* HAsOBr$_2$ (P$\bar{1}$): r²SCAN+D4 atomic volume 23.6 Å^3/atom